Calculated properties

DFT-r2SCAN predicts that Ru3FeCa2Si2P2 (space group C2) has a mean bond length at the Fe site for 4-fold coordination of 2.270 Å and a mean bond length at the Ru site for 4-fold coordination of 2.334 Å.

DFT-PBEsol gives Ni5FeB4 (space group C2/m) a mean bond length at the Fe site for 4-fold coordination of 2.028 Å and a mean bond length at the Ni site for 4-fold coordination of 2.129 Å.

DFT-r2SCAN gives Pt2CoFeO6 (space group Cmmm) a mean bond length at the Fe site for 4-fold coordination of 2.111 Å.